Calculated properties

DFT-r2SCAN predicts that ScZn3AlO6 (R3m) (-2.25% biaxial strain in the (11-20) plane) has a calculated band gap of 2.6 eV.
DFT-HSE06 predicts that monoclinic Pd₂PtSe₆ (#12) has a calculated band gap of 0.0 eV.
WC predicts that Y3RhAgPdGa3 (P-6) (+1.5% uniaxial strain along [11-20]) has a calculated band gap of 0.0 eV.
DFT-r2SCAN predicts that rhombohedral Co₃Ge₃SiV (#146) has a calculated band gap of 0.0 eV.
DFT-r2SCAN gives Ca2LaNbO6 (P21/c) (-1% uniaxial strain along [001]) a calculated band gap of 3.8 eV.
DFT-PBEsol predicts that monoclinic Pb₃S₂Te (#15) has a calculated band gap of 0.3 eV.
HSE06+D3 gives orthorhombic C₄H₁₂Si (#62) (at 2 GPa) a calculated band gap of 7.7 eV.
PBEsol+DMFT predicts that tetragonal AlFe₃Ti₂ (#123) has a calculated band gap of 0.0 eV.
optPBE-vdW predicts that CaTi2O4-type Fe₃O₄ (at 15 GPa) (remark: not the ground state) has a calculated band gap of 0.0 eV.
HSE06+D3(BJ) gives orthorhombic InLuTe₃ (#36) a calculated band gap of 1.4 eV.
vdW-DF-C09 gives trigonal AlB₂InP₄ (#156) (-1.5% biaxial strain in the (0001) plane) a calculated band gap of 0.0 eV.
DFT-HSE06 gives Y2Cr2C3 (C2/m) (-1% biaxial strain in the (001) plane) a calculated band gap of 0.0 eV.
SCAN+rVV10 predicts that 2H-AlCuO₂ (+1% biaxial strain in the (10-10) plane) has a calculated band gap of 2.1 eV.
GW (G₀W₀@PBEsol) gives tetragonal HfTe (#129) a calculated band gap of 0.0 eV.
r²SCAN+SOC gives orthorhombic AlCaLaSn (#38) (on the lattice of CaLaGaSn) a calculated band gap of 0.0 eV.
DFT-HSE06 gives orthorhombic AsHg₂Sb₃Sn₂ (#42) a calculated band gap of 0.0 eV.
DFT-HSE06 gives tetragonal BrCl₆CsCuK (#119) (remark: doubtful: the cell may not be fully relaxed) a calculated band gap of 1.5 eV.
DFT-HSE06 gives hexagonal GeSeSnTe (#186) a calculated band gap of 0.9 eV.
PBE0@PBE predicts that orthorhombic Al₂InSb₃ (#44) (+1.5% shear strain between [010] and [100]) has a calculated band gap of 2.0 eV.
DFT-HSE06 predicts that orthorhombic Mn₂N (#58) has a calculated band gap of 0.0 eV.
DD-RSH-CAM gives orthorhombic CdLi₂S₂Se₂Si (#42) a calculated band gap of 3.5 eV.
r²SCAN+D3(BJ) gives orthorhombic AlGaTe₃ (#36) a calculated band gap of 1.1 eV.
DFT (LDA) gives tetragonal Mg₂SSe (#115) (-2% uniaxial strain along [100]) a calculated band gap of 2.5 eV.
DFT-PBEsol predicts that Sc2InGaO6 (R3) (-0.75% uniaxial strain along [11-20]) has a calculated band gap of 3.2 eV.